Cs2SiH6 (Fm-3m), (110) surface, 8.9 Å film by DFT-PBEsol => surface energy 0.2 J/m2